Computed values

[DFT (LDA)] PbGe2Si3N8 (space group No. 166) (remark: without LO-TO splitting): top optical phonon = 853 cm-1
[DFT-PBEsol] Na4Pt2S2TeSe (space group No. 8): hole mass (harmonic mean over directions) = 0.875 m_e
[DFT-PBEsol] titanium molybdenum boride (Ti2MoB6) (space group No. 191): density of states within about 0.2 eV of the Fermi level = 0.332 states/eV per atom, shear modulus (Hill average) = 244.5 GPa, Young's modulus (Hill average) = 571.4 GPa, elastic constant C11 = 659.0 GPa, elastic constant C12 = 106.0 GPa, elastic constant C13 = 151.0 GPa
[r²SCAN+D3(BJ)] Ge4SF6 (space group No. 146), at 1.5 GPa: change in volume = -7.853 %
[DFT-HSE06] magnesium vanadium oxide (Mg3VO4) (space group No. 13), -1.2% biaxial strain in the (100) plane: lattice constant a = 5.215 Å, lattice constant b = 5.913 Å, lattice constant c = 5.090 Å, density = 4.204 g/cm³, mean distance to the nearest neighbour = 2.076 Å, shortest distance from Mg to its first shell of neighbours = 2.056 Å
[PET-OMAD-S (machine-learned potential)] MgGeN2 (magnesium germanium nitride) (space group No. 166): bulk modulus = 193 GPa
[rVV10] WReS3Te (space group No. 156), +1.12% shear strain between [0001] and [1-100]: lowest optical phonon at the zone centre (negative if imaginary) = 18.72 cm⁻¹
[r²SCAN+rVV10] yttrium aluminum iodide (YAlI4) (space group No. 12): density = 4.308 g/cm³, mean distance to the nearest neighbour = 3.042 Å, lattice constant a = 15.51 Å, lattice constant b = 4.398 Å, lattice constant c = 8.088 Å, β of the conventional cell = 119.4 °
[WC] ScAsO4 (scandium arsenate) (space group No. 65): computed band gap = 0.77 eV
[DFT-r2SCAN] TaMoIr2 (space group I-4m2): energy of formation = -0.36 eV/atom
[MACE-MPA-0 (machine-learned potential)] AuGeP2 (space group No. 122): energy of formation = -0.01 eV/atom
[DFT-r2SCAN] Sc6Co2Ni3Pt intermetallic (space group No. 107): density of states within about 0.4 eV of the Fermi level = 0.514 states/eV per atom, spin polarisation near the Fermi level = 14.52 %, largest spin moment on one atom = 1.343 μB
[DFT-HSE06] FeAuF6 (space group R-3), -0.8% biaxial strain in the (10-10) plane: volume = 14.4 Å³/atom
[TASK] rubidium gallium hydride (RbGaH4) (space group No. 216): computed band gap = 7.11 eV
[GAM] CaCdAsH (space group P63mc), +0.5% uniaxial strain along [11-20]: volume = 21.9 Å³/atom
[BEEF-vdW] barium silver vanadium sulfide (BaAg2VS4) (space group No. 23): density of states within about 0.2 eV of the Fermi level = 0.443 states/eV per atom, spin polarisation near the Fermi level = 99.49 %, largest spin moment on one atom = 1.018 μB
[WC] chalcopyrite zinc germanium arsenide (remark: doubtful: it includes the strain energy of another functional's geometry): energy of formation = -0.13 eV/atom; vs measured: formation enthalpy -73.2 kJ/mol
[DFT-HSE06] Nb3CrMo4 (space group P4/mmm), on the lattice of Nb3TiMo4: density of states within about 0.2 eV of the Fermi level = 0.454 states/eV per atom
[r²SCAN+D3(BJ)] cadmium tin oxide (Cd2Sn3O8) (space group No. 12), at 1.5 GPa: computed band gap = 1.94 eV
[DD-RSH-CAM] cesium sodium aluminum hydride (Cs2NaAlH6) (space group No. 225): computed smallest direct gap = 4.763 eV
[GLLB-SC] B1 barium monoxide: computed smallest direct gap = 4.576 eV; vs measured: smallest direct gap 3.98 eV (NaCl type, single crystal, 2 K, direct gap at X point)
[PET-MAD-S 1.6 (machine-learned potential)] aluminum selenide (Al2Se5) (space group No. 87), +0.5% biaxial strain in the (001) plane: energy relative to the unstrained cell = 0.157 meV/atom, mean in-plane stress, positive in tension = 0.196 GPa
[r²SCAN+rVV10] hafnium zirconium selenide (HfZrSe4) (space group No. 12): density = 6.377 g/cm³, mean distance to the nearest neighbour = 2.673 Å, lattice constant a = 14.01 Å, lattice constant b = 3.770 Å, lattice constant c = 6.530 Å, β of the conventional cell = 117.8 °
[DFT-r2SCAN] LaAuPdIn intermetallic (space group No. 160): density = 9.975 g/cm³, mean distance to the nearest neighbour = 2.851 Å, lattice constant a = 4.751 Å, lattice constant c = 14.23 Å, mean distance from the Au site to its 10 nearest neighbours = 3.063 Å
[TPSS] Na2Mg2PSb (space group No. 99) (remark: doubtful): hole mass (harmonic mean over directions) = 0.489 m_e
[PET-MAD-S 1.6 (machine-learned potential)] yttrium nitride (Y2N) (space group No. 166), on the lattice of In2N (remark: without LO-TO splitting): top optical phonon = 446 cm-1
[mBEEF] niobium chromium carbide (NbCr2C2) (space group No. 166): computed band gap = 0.00 eV
[DFT (LDA)] titanium vanadium tin oxide (TiVSn2O8) (space group No. 71) (remark: doubtful: the gap is so narrow that the bands may be crossed or inverted): computed band gap = 0.10 eV
[DFT (LDA)] Y2PdTe (space group R-3m) (remark: doubtful: it includes the strain energy of another functional's geometry): energy of formation = -1.06 eV/atom
[DFT-HSE06] Mg2BiAsO6 (space group No. 63): computed band gap = 4.85 eV
[r²SCAN+rVV10] Ga2AlB2N5 (space group No. 44), at 2 GPa: lattice constant a = 2.879 Å, lattice constant b = 14.40 Å, lattice constant c = 4.191 Å, density = 4.932 g/cm³, mean distance to the nearest neighbour = 1.685 Å, shortest distance from Al to its first shell of neighbours = 1.865 Å
[r²SCAN+rVV10] Sc4Se3SCl4 (space group No. 42): energy of mixing from ScSCl and ScSeCl in the Pmmn structure = 3.563 meV/atom